First-principles data

orthorhombic Hf2TaNbGe2 (#71) by LDA → DOS within ~0.4 eV of E_F 0.501 states/eV per atom
hcp Cd (#194) by PBEsol → DOS within ~0.4 eV of E_F 0.245 states/eV per atom
Fe4BiAs (Imma) by HSE06 → DOS within ~0.4 eV of E_F 0.315 states/eV per atom, spin polarization P close to the Fermi level -20.46 %, maximum atom-resolved spin moment 3.216 μB
monoclinic La4NiPt3Si4 (#5), under 1 GPa by r2SCAN+rVV10+SOC → DOS within ~0.4 eV of E_F 0.637 states/eV per atom
tetragonal W2Al (#140) by r2SCAN → DOS within ~0.4 eV of E_F 0.590 states/eV per atom, maximum phonon frequency at Γ (simulation cell) 554.4 cm^-1
rhombohedral Ge4As7N (#146), in the unit cell of Si4As7N by vdW-DF2 → DOS within ~0.4 eV of E_F 0.458 states/eV per atom
NiPtPd8Bi2 (C2/m) by PBEsol → DOS within ~0.4 eV of E_F 0.887 states/eV per atom, isotropic shear modulus μ (Hill approximation) 38.22 GPa, aggregate Young's modulus Y (VRH) 106.9 GPa, maximum phonon frequency at Γ (simulation cell) 202.6 cm^-1, alloy formation enthalpy from the C2/m parent compounds PtPd4Bi and NiPd4Bi -0.937 meV atom⁻¹, ν_VRH 0.398
Sr2AgAuCu2Si4 (C222) by vdW-DF3-opt2 → DOS within ~0.4 eV of E_F 0.325 states/eV per atom
trigonal AlB2P3 (#156), under 10 GPa by mTASK → DOS within ~0.4 eV of E_F 0.104 states/eV per atom
Sc3Ru2Rh (P-3m1) by PBEsol → DOS within ~0.4 eV of E_F 0.625 states/eV per atom, alloy formation enthalpy from the Pm-3m parent compounds ScRh and ScRu -23.86 meV atom⁻¹
WNbS2Te2 (Cm) by LAK → DOS within ~0.4 eV of E_F 0.426 states/eV per atom
trigonal BaLaZn2In2 (#164) by r2SCAN-L → DOS within ~0.4 eV of E_F 0.484 states/eV per atom
tetragonal La6ZnGaIn4 (#139) by BEEF-vdW → DOS within ~0.4 eV of E_F 0.854 states/eV per atom, alloy formation enthalpy from the P4/mmm parent compounds La3ZnIn2 and La3GaIn2 -5.484 meV atom⁻¹
SrPdGe3 (Fmm2) by OFR2 → DOS within ~0.4 eV of E_F 0.331 states/eV per atom
cubic VMo (#221), (1+1) SL by LDA → DOS within ~0.4 eV of E_F 0.765 states/eV per atom, isotropic shear modulus μ (Hill approximation) 81.87 GPa, aggregate Young's modulus Y (VRH) 222.2 GPa, ħω_p (directional average) 8.281 eV, mean ρ_0 × λ over crystal directions 5.761 10⁻¹⁶ Ω m², ν_VRH 0.357
monoclinic CaPd2Sn (#12) by optB88-vdW → DOS within ~0.4 eV of E_F 0.500 states/eV per atom